Task: estimate the PBEsol on HSE06 geometries result for the complex formed by a C-on-B substitution and a vacancy on the B sublattice in cubic BN (charge 0, spin 1, about Cs symmetry, nucleus: B with 4 N at 1.52 to 1.59 Å, 3.05 Å from the atom with the most spin, mean of 2 alike).
Answer: ¹¹B isotropic HFCC -5.28 MHz, ¹¹B anisotropic hyperfine constant b (A∥ = a + 2b) 1.28 MHz, ¹¹B quadrupolar coupling constant C_Q -0.45 MHz and Voronoi atomic spin population ρ 0.002 electrons